| compound | space group | case | method | remark | result |
|---|---|---|---|---|---|
| trigonal YSc2Al3N6 (yttrium scandium aluminum nitride) | #164 | neutral vacant Sc site (Va_Sc), supercell of 48 atoms | BLYP | doubtful: the moment doesn't fit the electron count, so bands are partly filled on this k-mesh | total spin magnetic moment of the cell 1.707 μ_B; largest local spin magnetic moment μ_spin 0.203 μ_B |
| monoclinic intermetallic Ru3Pt2Ag | #8 | (010) slab, 6.8 Å thick film | DFT (PBEsol) | - | average DOS within approximately ±0.2 eV of the Fermi level 1.439 states/eV per atom |
| 6R-tantalum(IV) sulfide | - | N substitutional on S (N_S) (site 1 of 4), 1 out of 16 | vdW-DF2 | doubtful: the cells may differ in a second way, such as a distortion that only some of them made, so their differences needn't come from the stated change | average DOS within approximately ±0.4 eV of the Fermi level 0.494 states/eV per atom |
| Fe3In | P63/mmc | - | DFT (PBEsol) | - | average DOS within approximately ±0.2 eV of the Fermi level 0.605 states/eV per atom; electron spin polarization in an energy window around EF -38.21 %; largest local spin magnetic moment μ_spin 2.248 μ_B |
| monoclinic Ti2VTa2C5 (titanium vanadium tantalum carbide) | #8 | - | hybrid DFT (HSE06) | - | calculated energy gap 0.00 eV |
| rhombohedral intermetallic Ta7Mo | #166 | (11-20) slab, 4.6 Å thick film | EAM (force field) | - | surface energy γ 2.01 J m-2 |
| monoclinic intermetallic Ag2In5Sn | #8 | (010) slab, 6.4 Å thick film | hybrid DFT (HSE06) | doubtful | average DOS within approximately ±0.2 eV of the Fermi level 0.270 states/eV per atom |
| monoclinic intermetallic Ti12Fe3Co | #12 | - | DFT (r2SCAN) | - | V/N 14.8 Å³/atom |
| hexagonal intermetallic Cu6GaSn | #187 | - | DFT (r2SCAN) | - | average DOS within approximately ±0.4 eV of the Fermi level 0.279 states/eV per atom |
| rhombohedral intermetallic Sr2Pt3Sn | #166 | neutral H at an interstitial site (H_i), relative to the pure elements, supercell of 24 atoms | hybrid DFT (HSE06) | doubtful: it includes the strain energy of another functional's geometry | formation energy -0.01 eV |
| orthorhombic intermetallic Ni5Pd3Cu4Sn4 | #47 | - | DFT (r2SCAN) | - | V/N 13.9 Å³/atom |
| triclinic ordered WSe1.5Te0.5 | #1 | I substitutional on Se (I_Se) (site 6 of 6), 1 out of 12 | DFT (LDA) | - | calculated largest eigenvalue gap in the neighborhood of the Fermi level 0.600 eV; calculated energy of the lowest unoccupied state relative to the highest occupied state 0.000 eV |
| trigonal MoTaSe2Te2 | #156 | - | r2SCAN+rVV10 | - | average DOS within approximately ±0.4 eV of the Fermi level 0.321 states/eV per atom; electron spin polarization in an energy window around EF -17.62 % |
| trigonal ytterbium oxysulfide | #164 | neutral vacant O site (Va_O), relative to the pure elements, supercell of 30 atoms | DFT (PBEsol) | - | formation energy 2.23 eV |
| tetragonal LaZrGe (lanthanum zirconium germanide) | #129 | neutral interstitial Zr (Zr_i), relative to the pure elements, supercell of 24 atoms | r2SCAN+D3(BJ)+SOC | doubtful: it includes the strain energy of another functional's geometry | formation energy 2.20 eV |
| orthorhombic Ga5N2P2As | #44 | - | PET-MAD-S 1.6+D3(BJ) (machine-learned potential) | without LO-TO splitting | highest Γ-point phonon frequency 537 cm⁻¹ |
| trigonal intermetallic Hf3PtCu2Zn3 | #157 | neutral Pt-on-Zn antisite defect (Pt_Zn), relative to the pure elements, supercell of 27 atoms | hybrid DFT (HSE06) | doubtful: it includes the strain energy of another functional's geometry | formation energy -1.26 eV |
| tetragonal ordered BaIn3.5Al0.5 | #115 | neutral H at an interstitial site (H_i), supercell of 40 atoms | DFT (r2SCAN) | - | maximum atomic displacement in the host lattice 0.385 angstrom |
| monoclinic intermetallic Hf2Co4Ga3 | #12 | - | DFT (r2SCAN) | - | shortest interatomic distance 2.391 angstrom |
| Hg3Zn2Te5 | Imm2 | (100) surface, 8.9 Å film | HSE12 | - | E_vac − E_CBM 3.72 eV |
| KPO2F2 | Pnma | As substituting for P, 1 in 4 | PBEsol+D3(BJ) | - | calculated largest eigenvalue gap in the neighborhood of the Fermi level 4.534 eV; calculated energy of the lowest unoccupied state relative to the highest occupied state 4.534 eV |
| MgSc5Cu3Ni3 | Imm2 | - | DFT (PBEsol) | - | ΔEf -0.34 eV atom⁻¹ |
| orthorhombic chromium monoboride | - | (100) slab, 7.2 Å thick film | DFT (PBEsol) | - | surface energy γ 4.58 J m-2 |
| rhombohedral In2Ga3Al3N8 (indium gallium aluminum nitride) | #160 | As substitutional on N (As_N) (site 1 of 8), 3.12% As doping | DFT (r2SCAN) | - | lattice parameter a 3.042 angstrom; c-axis length 60.23 angstrom; ⟨dNN⟩ (dopant site, 6-fold coordination) 2.319 angstrom; relative change in volume per atom 3.116 % |